Task: estimate the DFT (LDA) result for Cs2Zn2B2AsP3O16 in P1.
Answer: mixing energy relative to CsZnBP2O8 and CsZnBAs2O8 in the P-1 structure 2.192 meV per atom